DFT results

| Compound | Space group | Theory | Electronic density of states near the Fermi level (within about 0.4 eV) [states/eV per atom] | Degree of spin polarisation around EF [%] |
|---|---|---|---|---|
| Pb3Ru2O7 | I4/mmm | LAK | 0.259 | -69.20 |